* HfVTi2O8 (space group Cmm2): HSE06 magnetic moment 0.08 μ_B/atom